hexagonal ZrNi4B (space group No. 191) by r²SCAN → avg. Bader charge (Zr) 1.75 e, avg. Bader charge (Ni) -0.36 e, avg. Bader charge (B) -0.32 e
TlNiPuS3 (space group Cmcm) by r²SCAN → avg. Bader charge (Tl) 0.67 e, avg. Bader charge (Ni) 0.53 e, avg. Bader charge (Pu) 1.85 e, avg. Bader charge (S) -1.02 e
rhombohedral Zr2Fe3Ir (space group No. 166) by r²SCAN → avg. Bader charge (Zr) 1.46 e, avg. Bader charge (Fe) -0.29 e, avg. Bader charge (Ir) -2.04 e
monoclinic C8H15Cl3HgN2 (space group No. 9) by r2SCAN+rVV10 → avg. Bader charge (N) -1.34 e, avg. Bader charge (H) 0.06 e, avg. Bader charge (Hg) 0.89 e, avg. Bader charge (C) 0.32 e, avg. Bader charge (Cl) -0.58 e
Rh4Zn3Al (space group P4/mmm) by r²SCAN → avg. Bader charge (Rh) -0.87 e, avg. Bader charge (Zn) 0.46 e, avg. Bader charge (Al) 2.10 e
Sr6Sn2Ge (space group P-62m) by r²SCAN → avg. Bader charge (Sr) 1.27 e, avg. Bader charge (Sn) -2.51 e, avg. Bader charge (Ge) -2.57 e
tetragonal SrRu4Sn6 (space group No. 121) by r²SCAN → avg. Bader charge (Sr) 1.36 e, avg. Bader charge (Ru) -0.74 e, avg. Bader charge (Sn) 0.27 e
MgFeAl6Si2O12(BO3)2 (space group Pmc21) by r2SCAN+U → avg. Bader charge (Mg) 1.77 e, avg. Bader charge (Fe) 1.49 e, avg. Bader charge (Al) 2.59 e, avg. Bader charge (Si) 3.33 e, avg. Bader charge (B) 2.43 e, avg. Bader charge (O) -1.69 e